Simulation summary

Crystal, Symmetry, Case, Method, Remark, Result, measured
Cr3Ga, Pm-3n, -, r²SCAN, -, density of electronic states g(E) within roughly 0.2 eV on either side of the Fermi level 0.671 states/eV per atom, -
BiFeO3, R3m, -, GGA-PBEsol, -, density of electronic states g(E) within roughly 0.2 eV on either side of the Fermi level 0.558 states/eV per atom; electron spin polarization in an energy window around EF -59.48 %; highest spin magnetic moment among all atomic sites 2.843 Bohr magnetons, BiFeO3 (R3c): ordered moment = 3.75 μB (for Fe)
BaPt2Si, P63/mmc, -, HISS, -, theoretical band gap 0.00 eV, -
Zr4V5, I4/mmm, -, PET-OMat-S (machine-learned potential), -, bulk modulus B 106 GPa, -
Ge2S3Se, -, "nanosheet, fixed Sn2S3Se cell", HSEsol, -, VBM depth below vacuum 7.10 eV, -
Hf2MnSe4, C2/m, -, r²SCAN, -, E_f -1.31 eV atom⁻¹, -
α-carbon monoxide, P213, uniaxially strained by -2.4% along [001], HSE06+D3, doubtful: two programs disagree under rev-vdW-DF2, shortest O nearest-neighbour distance 1.131 Å; maximum first-shell bond length around oxygen 1.131 Å; mean transverse normal strain 1.593 %, -
In2ZrCl6, P-31m, -, rev-vdW-DF2, -, direction-averaged hole mass mh (harmonic mean) 0.605 m₀; elastic stiffness coefficient c11 24.66 GPa; elastic stiffness coefficient c12 21.24 GPa; elastic stiffness coefficient c13 2.59 GPa; elastic stiffness coefficient c33 16.27 GPa, -